Nb2Co2GaBi [I-42d], neutral Co vacancy, 24-atom cell / DFT-r2SCAN / mean outward NN displacement Δr around the defect: -0.048 Å / maximum displacement of a host atom from its unrelaxed position: 0.131 Å
BaCa3Pd8 [P3m1], neutral Ca-on-Pd antisite (site 1 of 4), 36-atom cell / DFT-r2SCAN / mean outward NN displacement Δr around the defect: 0.031 Å / maximum displacement of a host atom from its unrelaxed position: 0.151 Å
ordered Ru₂Ge₁.₅Si₁.₅ [C2, No. 5], point defect Si_Ru⁰ (site 3 of 5), calculated in a cell of 40 atoms / DFT-r2SCAN / mean outward NN displacement Δr around the defect: 0.106 Å / maximum displacement of a host atom from its unrelaxed position: 0.817 Å
Pb4S2SeTe [C2], neutral Pb-on-Te antisite, 32-atom cell / DFT-r2SCAN / mean outward NN displacement Δr around the defect: -0.021 Å / maximum displacement of a host atom from its unrelaxed position: 0.093 Å
Ga₂ZnSSe₃ [P1, No. 1], point defect Va_Se⁰ (site 2 of 3), calculated in a cell of 35 atoms / DFT-r2SCAN / mean outward NN displacement Δr around the defect: -0.131 Å / maximum displacement of a host atom from its unrelaxed position: 0.600 Å
PtTaTe₅ [P2₁/m, No. 11], point defect Va_Ta⁰, calculated in a cell of 28 atoms / r2SCAN+D3(BJ) / mean outward NN displacement Δr around the defect: 0.201 Å / maximum displacement of a host atom from its unrelaxed position: 0.538 Å
AuPd₂RhMg₄ [R3̄m, No. 166], point defect Au_Rh⁰, calculated in a cell of 32 atoms / DFT-r2SCAN / mean outward NN displacement Δr around the defect: 0.059 Å / maximum displacement of a host atom from its unrelaxed position: 0.067 Å
Sn₃Pd₂PtY₃ [P31m, No. 157], point defect Pt_Pd⁰, calculated in a cell of 27 atoms / DFT-r2SCAN / mean outward NN displacement Δr around the defect: -0.009 Å / maximum displacement of a host atom from its unrelaxed position: 0.024 Å
Sc3HfAl8 [Cm], neutral Sc vacancy (next to 12 Al, 1 Hf and 3 Sc), 36-atom cell / DFT-r2SCAN / mean outward NN displacement Δr around the defect: 0.002 Å / maximum displacement of a host atom from its unrelaxed position: 0.140 Å
RhIr₂ [P4/mmm, No. 123], point defect Va_Rh⁰, calculated in a cell of 54 atoms / DFT-r2SCAN / mean outward NN displacement Δr around the defect: -0.041 Å / maximum displacement of a host atom from its unrelaxed position: 0.050 Å
W₃NbS₃Se₅ [P3m1, No. 156], point defect Va_S⁰ (site 1 of 3), calculated in a cell of 36 atoms / r2SCAN+rVV10 / mean outward NN displacement Δr around the defect: -0.012 Å / maximum displacement of a host atom from its unrelaxed position: 0.046 Å
Ti3MoSi4 [Pm], neutral Ti-on-Mo antisite, 32-atom cell / DFT-r2SCAN / mean outward NN displacement Δr around the defect: 0.001 Å / maximum displacement of a host atom from its unrelaxed position: 0.036 Å
Cu₃InO₂ [Pccm, No. 49], point defect Va_O⁰, calculated in a cell of 24 atoms / DFT-r2SCAN / mean outward NN displacement Δr around the defect: -0.201 Å / maximum displacement of a host atom from its unrelaxed position: 0.894 Å
SnGe₆S₃Te₄ [Cm, No. 8], point defect Va_Ge⁰ (3-fold site), calculated in a cell of 28 atoms / DFT-PBEsol / mean outward NN displacement Δr around the defect: 0.030 Å / maximum displacement of a host atom from its unrelaxed position: 0.310 Å
Zr₂Mn₂CGe₂ [I4/mmm, No. 139], point defect Va_C⁰, calculated in a cell of 35 atoms / DFT-r2SCAN / mean outward NN displacement Δr around the defect: -0.069 Å / maximum displacement of a host atom from its unrelaxed position: 0.076 Å
Hf3GeO8 [P2/m], neutral Ge-on-Hf antisite (site 2 of 2), 24-atom cell / DFT-HSE06 / mean outward NN displacement Δr around the defect: -0.129 Å / maximum displacement of a host atom from its unrelaxed position: 0.154 Å
RhIr₃Si₄ [Pm, No. 6], point defect Va_Si⁰ (site 3 of 4), calculated in a cell of 32 atoms / DFT-r2SCAN / mean outward NN displacement Δr around the defect: 0.026 Å / maximum displacement of a host atom from its unrelaxed position: 0.165 Å
Al₂InAs₃ [P1, No. 1], point defect Va_In⁰ (site 2 of 2), calculated in a cell of 24 atoms / DFT-r2SCAN / mean outward NN displacement Δr around the defect: -0.157 Å / maximum displacement of a host atom from its unrelaxed position: 0.355 Å
TaTiC [R3m, No. 160], point defect Ti_Ta⁰ (site 1 of 2), calculated in a cell of 24 atoms / DFT-r2SCAN / mean outward NN displacement Δr around the defect: -0.010 Å / maximum displacement of a host atom from its unrelaxed position: 0.016 Å
MgMo4Ir5 [P4/mmm], neutral Mo vacancy (site 2 of 2), 40-atom cell / DFT-r2SCAN / mean outward NN displacement Δr around the defect: -0.054 Å / maximum displacement of a host atom from its unrelaxed position: 0.182 Å
MgZn2O3 [I-4m2], neutral Mg vacancy, 30-atom cell / DFT-r2SCAN / mean outward NN displacement Δr around the defect: 0.212 Å / maximum displacement of a host atom from its unrelaxed position: 0.214 Å
BiY₆P₂Te₃ [P1̄, No. 2], point defect Va_Y⁰ (next to 1 Bi, 2 P and 3 Te), calculated in a cell of 36 atoms / DFT-r2SCAN / mean outward NN displacement Δr around the defect: 0.018 Å / maximum displacement of a host atom from its unrelaxed position: 0.154 Å
BiRhBaO₆ [P312, No. 149], point defect Va_O⁰, calculated in a cell of 27 atoms / DFT-r2SCAN / mean outward NN displacement Δr around the defect: 0.201 Å / maximum displacement of a host atom from its unrelaxed position: 0.351 Å
CrRh2Se4 [P-1], neutral Rh vacancy, 28-atom cell / DFT-r2SCAN / mean outward NN displacement Δr around the defect: 0.023 Å / maximum displacement of a host atom from its unrelaxed position: 0.323 Å